DFT-PBEsol predicts that tetragonal intermetallic NbNi$_9$In$_2$ in P4/mmm, #123 (remark: doubtful) has an average DOS within approximately ±0.4 eV of the Fermi level of 0.569 states/eV per atom.
DFT-PBE predicts that trigonal Pb$_3$Si$_5$C$_4$ in P3m1, #156 has an average DOS within approximately ±0.4 eV of the Fermi level of 0.199 states/eV per atom.